## amorphous Si64Mg19La17 oxide
r²SCAN results
remark: a learned potential made the glass
formation energy: -3.072 eV atom⁻¹

## a-Y0.4Al0.35Si0.25O1.625
r²SCAN results
remark: a learned potential made the glass
formation energy: -3.354 eV atom⁻¹

## a-Ge0.21Sb0.15S0.64
r2SCAN+D3 results
remark: a learned potential made the glass
formation energy: -0.269 eV atom⁻¹

## a-Ge0.05Si0.05As0.05Te0.85
r2SCAN+D3 results
remark: a learned potential made the glass
formation energy: 0.090 eV atom⁻¹

## amorphous Si36Mg34Y22Ti8 oxynitride with 31% N
r²SCAN results
remark: a learned potential made the glass
formation energy: -2.537 eV atom⁻¹

## a-Ga0.07Si0.18Te0.188Se0.562
r2SCAN+D3 results
remark: a learned potential made the glass
formation energy: -0.283 eV atom⁻¹

## a-SiTiOxNy (Si:Ti = 91:9, O:N = 71:29)
r²SCAN results
remark: a learned potential made the glass
formation energy: -2.298 eV atom⁻¹

## amorphous Sr48Si47Ti5 oxynitride with 27% N
r²SCAN results
remark: a learned potential made the glass
formation energy: -2.620 eV atom⁻¹

## a-Ge0.38Te0.236Se0.384
r2SCAN+D3 results
remark: a learned potential made the glass
formation energy: -0.095 eV atom⁻¹

## a-LaSiMgTiOxNy (La:Si:Mg:Ti = 36:36:22:6, O:N = 77:23)
r²SCAN results
remark: a learned potential made the glass
formation energy: -2.797 eV atom⁻¹

## a-Ge0.23Te0.424Se0.346
r2SCAN+D3 results
remark: a learned potential made the glass
formation energy: -0.044 eV atom⁻¹

## a-SiYOxNy (Si:Y = 56:44, O:N = 84:16)
r²SCAN results
remark: a learned potential made the glass
formation energy: -2.995 eV atom⁻¹

## amorphous Si46Y28Al26 oxynitride with 12% N
r²SCAN results
remark: a learned potential made the glass
formation energy: -2.971 eV atom⁻¹

## a-Si0.79Ta0.16Sc0.05O2.055
r²SCAN results
remark: a learned potential made the glass
formation energy: -2.943 eV atom⁻¹

## a-AlSiSrOxNy (Al:Si:Sr = 46:45:9, O:N = 92:8)
r²SCAN results
remark: a learned potential made the glass
formation energy: -2.878 eV atom⁻¹

## a-SiSrTaOxNy (Si:Sr:Ta = 47:41:12, O:N = 82:18)
r²SCAN results
remark: a learned potential made the glass
formation energy: -2.772 eV atom⁻¹

## a-SiTaOxNy (Si:Ta = 77:23, O:N = 63:37)
r²SCAN results
remark: a learned potential made the glass
formation energy: -2.106 eV atom⁻¹

## a-Al0.65Sc0.22La0.13O1.5
r²SCAN results
remark: a learned potential made the glass
formation energy: -3.340 eV atom⁻¹

## a-Ga0.14Sb0.06Te0.464Se0.336
r2SCAN+D3 results
remark: a learned potential made the glass
formation energy: -0.149 eV atom⁻¹

## a-Ge0.39Si0.15Se0.46
r2SCAN+D3 results
remark: a learned potential made the glass
formation energy: -0.133 eV atom⁻¹

## amorphous Al48Si42Sr10 oxynitride with 12% N
r²SCAN results
remark: a learned potential made the glass
formation energy: -2.817 eV atom⁻¹

## a-SiTaTiOxNy (Si:Ta:Ti = 64:27:9, O:N = 78:22)
r²SCAN results
remark: a learned potential made the glass
formation energy: -2.448 eV atom⁻¹

## amorphous Si20Se61.6Te18.4
r2SCAN+D3 results
remark: a learned potential made the glass
formation energy: -0.201 eV atom⁻¹

## amorphous Sr47Si37Ta16 oxide
r²SCAN results
remark: a learned potential made the glass
formation energy: -3.145 eV atom⁻¹